* Al₈O₁₄Si in Pmc2₁, no. 26, neutral vacancy on the O sublattice, lattice site 2a (0 0.34 0.96), μ_O at the O-rich limit: DFT-r2SCAN formation energy 5.90 eV
* gadolinium copper iron oxide GdCu₃Fe₄O₁₂ in Im3̄, no. 204, (100) slab, top layer a half-occupied layer of O, then a half-occupied layer of Fe, a half-occupied layer of O and 2 O: r²SCAN+U change in distance of the outermost O atoms from the slab midplane on relaxation -0.10 angstrom